Simulation summary

## Cu2ZnSiSe2S2 (P1, no. 1), (011) surface plane
DFT-r2SCAN results
surface formation energy: 0.45 J m⁻²

## sodium yttrium orthosilicate (Pnma, no. 62), (201) surface plane
DFT-r2SCAN results
surface formation energy: 1.11 J m⁻²

## ordered MgTe0.25Se0.75 (Pmn2_1, no. 31), (230) surface plane
DFT-r2SCAN results
surface formation energy: 0.46 J m⁻²

## Ga3BN4 (Cm, no. 8), (10-1) surface plane
DFT-r2SCAN results
surface formation energy: 1.63 J m⁻²